First-principles data

C16 Zr2Ni (101), 4.1 Å film by r²SCAN => workfunction 3.57 eV
K2PbPBr (space group Cmmm) by PBE (remark: doubtful: the k-mesh, or the interpolation on it, may be too coarse) => volume 36.8 Å3/atom
ordered Pb2Hf0.5Zr0.5SnO6 (space group Amm2) by PBE => electron effective mass m* 0.44 m₀
Si2CGe (space group P3m1), P substituting for C, 1 in 9 by PBE => density of states N(E) averaged over approximately EF ± 0.4 eV 0.160 states/eV per atom
rock-salt strontium monoselenide (110), 11.0 Å film by PBE0@PBE => calculated smallest direct gap 3.255 eV [measured: bulk SrSe (NaCl type, Fm-3m): smallest direct gap = 4.47 eV (single crystal, 2 K, direct gap at X point)]
L12 ScAl3 (space group Pm-3m), (111) surface, 14.1 Å film by PBEsol => density of states N(E) averaged over approximately EF ± 0.2 eV 0.415 states/eV per atom
ordered RbCsSe1.5S1.5 (010) (space group Cm), 8.0 Å film by PBE => calculated band-gap energy 1.25 eV
Ca3S2Se (11-20) (space group P-6m2), 6.0 Å film by r2SCAN+rVV10 => ionization potential 4.56 eV
beta-tritin tetranitride (0001) (space group P63/m), 3.4 Å film by PBEsol => surface energy per unit area 0.90 J/m^2
Te3Se5 (space group Pm-3m) by LDA (remark: doubtful: it includes the strain energy of another functional's geometry) => E_f 0.06 eV atom⁻¹
Ga2AlAs2Sb (11-20) (space group P3m1), 6.3 Å film by PBE => ionization potential 5.00 eV
InGaSe2, sheet by HSE06 => calculated band-gap energy 2.56 eV
Cu6Te2SSe3 (space group P3m1) by PBE+D3(BJ) => volume 20.6 Å3/atom
C15 YIr2, zirconium on the yttrium site, 25% Zr by rev-vdW-DF2 (remark: doubtful: the average over energy may be far from the value at the Fermi level itself, and can even change the other way) => density of states N(E) averaged over approximately EF ± 0.4 eV 0.759 states/eV per atom
hexagonal trisodium antimonide (0001), 4.7 Å film by HSE06 => ionization potential 3.07 eV [measured: Na3Sb (P63/mmc): ionisation energy = 3.1 eV (film, photoelectric threshold energy, photoemission threshold)]
tetragonal bismuth(III) oxyiodide by LDA => calculated smallest direct gap 1.692 eV [measured: smallest direct gap = 1.94 eV (298 K, optical absorption)]